DFT (r2SCAN) gives Ta2Ru2IrCo3 in C2/m, No. 12 a ⟨dNN⟩ (Ir site, 12-fold coordination) of 2.661 Å.